Relaxed structures from a DFT study of C on N's site next to Ca on Al's site in AlN (P63mc)

They can include metastable forms, forms that only their symmetry keeps from distorting, and reference structures, such as a clean host or a free molecule. Many lattices were held, and may come from another functional. Learned potentials proposed many of the starting structures, and made any amorphous part.

A supercell with the defect (79 Al, 1 C, 1 Ca and 79 N atoms, charge -1, net moment 1 μB), relaxed in HSE06:
160
Lattice="-12.4285 0 0 6.2142 -5.3817 9.9579 -1.5536 13.4542 0" pbc="T T T"
Al -12.433 1.788 0.008
Al -9.316 1.785 0.005
Al -6.217 1.796 0.006
Al -3.107 1.801 0.007
Al -7.772 4.484 0.001
Al -4.661 4.486 0.003
Al -1.55 4.485 0
Al -6.212 7.168 0.006
Al -3.11 7.169 0.006
Al -10.875 9.864 -0.001
Al -7.768 9.87 0.01
Al -1.553 9.871 0.01
Al -12.428 12.556 0.007
Al -9.319 12.554 0.007
N -10.874 4.184 1.815
N -9.075 7.322 1.817
N -0.245 7.323 1.817
N -10.873 -0.905 1.904
N -7.758 -0.911 1.906
N -4.65 -0.877 1.892
N -1.576 -0.897 1.89
N -9.289 1.726 1.899
N -0.03 1.727 1.902
N -6.213 1.792 1.906
N -3.111 1.802 1.905
N -7.771 4.482 1.906
N -4.662 4.477 1.906
N -1.549 4.485 1.905
N -6.165 7.175 1.897
N -3.158 7.178 1.898
N -10.874 9.862 1.904
N -7.729 9.921 1.902
N -4.664 9.875 1.89
N -1.59 9.922 1.901
Al -10.873 0.886 2.485
Al -7.75 0.872 2.498
Al -4.657 0.906 2.49
Al -1.578 0.878 2.491
Al -9.312 3.516 2.48
Al -0.008 3.518 2.48
Al -6.218 3.586 2.495
Al -3.103 3.591 2.495
Ca -10.875 6.272 2.495
Al -7.716 6.302 2.482
Al -4.661 6.272 2.497
Al -1.605 6.305 2.481
Al -9.269 9.01 2.481
Al -6.208 8.969 2.477
Al -3.114 8.974 2.477
Al -0.051 9.011 2.482
Al -10.873 11.654 2.49
Al -7.745 11.683 2.492
Al -4.668 11.659 2.482
Al -1.572 11.687 2.486
N -9.321 -1.797 4.39
N -6.198 -1.777 4.394
N -3.115 -1.793 4.389
N -0.011 -1.775 4.388
N -7.753 0.881 4.397
N -4.659 0.904 4.391
N -1.573 0.887 4.393
N 1.554 0.886 4.389
N -9.303 3.541 4.388
N -0.018 3.542 4.388
N -6.215 3.584 4.396
N -3.106 3.588 4.396
N -7.727 6.283 4.39
N -4.661 6.274 4.395
N -1.595 6.285 4.389
N -9.293 9.009 4.39
N -6.208 8.97 4.385
N -3.114 8.975 4.386
N -0.028 9.01 4.391
C 1.553 6.276 4.741
Al -7.764 -0.909 4.977
Al -4.655 -0.883 4.989
Al -1.564 -0.898 4.978
Al 1.553 -0.904 4.977
Al -9.311 1.766 4.979
Al -6.21 1.792 4.988
Al -3.111 1.798 4.987
Al -0.011 1.767 4.976
Al 1.554 4.379 5.028
Al -7.779 4.488 4.972
Al -4.661 4.485 4.977
Al -1.542 4.49 4.972
Al -9.236 7.227 5.026
Al -6.197 7.178 4.984
Al -3.125 7.18 4.982
Al -0.086 7.228 5.027
Al -7.748 9.886 4.976
Al -4.663 9.868 4.974
Al -1.571 9.89 4.978
Al 1.554 9.857 4.975
N -6.205 -3.584 6.876
N -3.108 -3.592 6.873
N -0.008 -3.578 6.881
N 3.107 -3.589 6.881
N -7.769 -0.906 6.87
N -4.657 -0.889 6.892
N -1.555 -0.902 6.87
N 1.553 -0.902 6.878
N -6.209 1.79 6.891
N -3.112 1.793 6.89
N -0.003 1.781 6.874
N 3.11 1.781 6.876
N 1.554 4.433 6.932
N -7.773 4.486 6.876
N -4.661 4.49 6.871
N -1.547 4.487 6.875
N -9.282 7.199 6.93
N -6.206 7.177 6.885
N -3.114 7.178 6.883
N -0.04 7.202 6.931
Al 1.552 6.277 7.409
Al -6.216 -1.795 7.462
Al -3.101 -1.8 7.462
Al -0.004 -1.789 7.473
Al 3.107 -1.795 7.469
Al -7.77 0.885 7.461
Al -4.659 0.9 7.512
Al -1.553 0.888 7.462
Al 1.553 0.892 7.467
Al -6.215 3.596 7.458
Al -3.106 3.597 7.458
Al -0.012 3.57 7.485
Al 3.119 3.571 7.486
Al -7.754 6.276 7.486
Al -4.66 6.279 7.475
Al -1.567 6.277 7.485
Al -6.213 8.97 7.472
Al -3.108 8.97 7.471
Al -0.007 8.988 7.485
Al 3.113 8.986 7.484
N -6.234 -1.809 9.345
N -3.086 -1.812 9.344
N -1.536 0.883 9.344
N 4.643 0.884 9.343
N -6.215 3.613 9.342
N -3.106 3.613 9.342
N 1.55 6.277 9.342
N -4.661 -4.485 9.372
N -1.547 -4.491 9.368
N 1.553 -4.471 9.38
N 4.654 -4.478 9.376
N 0.001 -1.794 9.373
N 3.104 -1.792 9.37
N -4.66 0.895 9.432
N 1.553 0.892 9.361
N -0.009 3.579 9.38
N 3.115 3.581 9.38
N -7.764 6.282 9.378
N -4.66 6.283 9.374
N -1.557 6.28 9.377
Al 1.552 4.487 9.943
Al 0.006 7.178 9.942
Al 3.097 7.174 9.942
Al -4.66 -0.955 9.952
Al -6.261 1.822 9.952
Al -3.061 1.822 9.952
